DFT results

| Formula | Case | Method | Remark | Result |
|---|---|---|---|---|
| aqueous oxidation of the Ge-Ge bond of Ge(SiH3)2(OH)-GeH3 (a cluster model of SiGe) by peracetic acid | concerted oxidation with 3 additional explicit waters, etchant concentration 1 mol L⁻¹ | ωB97M-V/SMD//B3LYP-D4 | this method missed its lab check; probably too high, as this functional overestimates saddles with a long O-O bond | Gibbs energy of the transition state relative to the separated reactants (3 Ge-O bonds form, Ge-Ge breaks and O-O breaks, 25 °C) 131.9 kJ/mol |
| oxidation of the Si–H bond in the SiGeSn cluster model Si(SiH3)(SnH3)(OH)–H by H2O2 in aqueous solution | concerted oxidation with 3 additional explicit waters, etchant concentration 1 mol L⁻¹ | ωB97M-V/SMD//B3LYP-D4 | this method missed its lab check; probably too high, as this functional overestimates saddles with a long O-O bond | free energy of activation relative to isolated reactants at 25 °C for silicon–oxygen and hydrogen–oxygen bond formation with silicon–hydrogen and oxygen–oxygen bond cleavage and transfer of 3 H 162.1 kJ mol⁻¹ |
| Si–Cl bond-breaking reaction of Si(SiH3)3–Cl, a cluster model for Si following halogen-based etching, with OH⁻(aq) | direct reaction in 1 M etchant without forming an adduct, 3 extra explicit solvent waters | ωB97M-V/C-PCM//B3LYP-D4 | this method missed its lab check; in ωB97M-V/SMD it lies below a neighboring minimum, so is no barrier from that side | Gibbs free energy of the transition state (Si–O formation, Si–Cl cleavage, 2 H transfers) relative to the separated reactants at 25 °C 34.3 kJ mol⁻¹ |
| reaction in which Br2 in water oxidizes the indium–antimony bond of the InSb model cluster InCl2(H2O)-SbH2 | concerted oxidation with 3 additional explicit waters, etchant concentration 1 mol L⁻¹ | LC-ωPBE-D3(BJ)/SMD//B3LYP-D4 | this method missed its lab check; in ωB97M-V/SMD it lies below a neighboring minimum, so is no barrier from that side; includes the metal's uptake of water; the metal may hold too few waters | ΔG(separated reactants → TS, 25 °C) for concerted formation of In–Br and Sb–Br and cleavage of In–Sb and Br–Br 43.9 kJ mol⁻¹ |
| Hf–O bond rupture upon OH⁻ attack on the Hf-silicate model compound HfF3-OSi(OH)3 in aqueous media | 1 M etchant, +3 explicit H2O, hydrolytic cleavage | LC-ωPBE-D3(BJ)/SMD//B3LYP-D4 | this method missed its lab check; no saddle was found, so a constrained structure stands in for it; includes the metal's uptake of water; the metal may hold too few waters; forms with a further bridge, which can be much lower, were left out | Gibbs free energy of activation for Hf–O bond cleavage at 25 °C relative to the separated reactants -75.6 kJ mol⁻¹ |
| aqueous cleavage of the Ga-O bond of Ga(OH)2(H2O)-OSi(OH)3 (a cluster model of a silicate of Ga) by water | microsolvated by 3 additional waters, hydrolysis in pure water | ωB97M-V/C-PCM//B3LYP-D4 | this method missed its lab check; no saddle was found, so a constrained structure stands in for it; includes the metal's uptake of water; the metal may hold too few waters; forms with a further bridge, which can be much lower, were left out | Gibbs free energy of activation for Ga–O bond cleavage at 25 °C relative to the separated reactants 16.6 kJ mol⁻¹ |
| aqueous cleavage of the Ge-H bond of GeH(GeH3)2-H (a cluster model of germanium) by water (helped by H3PO4) | direct reaction in 1 M etchant without forming an adduct, 3 extra explicit solvent waters | PBE0-D3(BJ)/SMD//B3LYP-D4 | this method missed its lab check | ΔG‡ vs. separated reactants (Ge–O formation, Ge–H cleavage, 3 H transfers, 25 °C) 151.3 kJ mol⁻¹; ΔG_PC relative to isolated reactants (T = 25 °C) 25.4 kJ mol⁻¹ |
| Si–O bond cleavage by H3PO4 in the low-k organosilicate cluster model Si(CH3)3-OH in aqueous solution | direct reaction in 1 M etchant without forming an adduct, 3 extra explicit solvent waters | LC-ωPBE-D3(BJ)/SMD//B3LYP-D4 | this method missed its lab check; a structure keeps a stray imaginary mode | Gibbs energy of the transition state relative to the separated reactants (Si-O forms and Si-O breaks, 25 °C) 87.9 kJ/mol |